Computed values

K₃La₃TiS₈ (No. 166) by r2SCAN+rVV10 => hole effective mass in the ab plane 1.0 m_0, hole effective mass along the c axis 7.8 m_0
C2H5ClZn (Pbca) by r2SCAN+rVV10 => effective hole mass parallel to b 5.0 m_0, hole effective mass along the c axis 11 m_0, m*h,a 24 m_0
C₁₁H₆O₄ (No. 2) by r2SCAN+rVV10 => hole effective mass at 6° from the b axis 2.5 m_0, mh at 7° to the (001) plane normal 6.6 m_0, mh at 9° to the (100) plane normal 20 m_0
CsCr₅Se₈ (No. 12) by DFT (r2SCAN) => effective mass of holes at an angle of 12° to [10−1] 0.72 m_0, effective hole mass parallel to b 2.4 m_0, effective mass of holes at an angle of 27° to [101] 10 m_0
Rb₂PbO₃ (No. 36) by DFT (r2SCAN) => hole effective mass along the c axis 3.6 m_0, m*h,a 36 m_0, effective hole mass parallel to b 43 m_0
Rb₂NpCl₈ (No. 2) by r2SCAN+rVV10 => effective mass of holes at 12° to the a-axis 33 m_0
In₃SbS₆ (No. 11) by r2SCAN+rVV10 => effective mass of holes at 19° to the a-axis 1.7 m_0, effective hole mass parallel to b 1.8 m_0, mh at 19° to the (001) plane normal 3.5 m_0
C₅H₄CaN₂O₅ (No. 14) by r2SCAN+rVV10 => effective mass of holes at 3° to the a-axis 0.93 m_0, effective hole mass parallel to b 14 m_0, mh at 3° to the (001) plane normal 19 m_0